Simulation summary

α-quartz SiO₂, boron-carbon pair (B_Si–C_O), charge 0, C1 symmetry, local vibrational mode: the highest of 3, mainly a stretch of O-B / RPBE at r2SCAN's lattice (remark: its lab check passed, but had no case like this) / mode frequency (harmonic): 1335 cm⁻¹
amorphous InGaZnO4 (cooled at 3 K/ps), Zn atom (bonded to 4 O; 3.53 Å from the defect) at an O vacancy (charge 0; the missing O was bonded to 2 Ga and 2 Zn; nearest metals Ga at 1.5 Å, Zn at 1.8 Å, Zn at 1.9 Å, Ga at 2.4 Å and Zn at 3.5 Å) / HSE06 on r2SCAN geometries (remark: such values missed their lab check; a learned potential made the glass) / ⁶⁷Zn quadrupolar coupling constant C_Q: -32.2 MHz
isolated Cu adatom on one W layer pseudomorphic with Ru(0001) / transition-state theory on r2SCAN+rVV10 (remark: not checked against measurements; the added element's arrangement is assumed; only a scale, as the barrier is under 3 kT) / hopping rate per path in the easiest direction at 100 °C: 1.2e+11 s⁻¹ / hopping rate per path in the easiest direction at 250 °C: 2.7e+11 s⁻¹ / hopping rate per path in the easiest direction at 400 °C: 4.1e+11 s⁻¹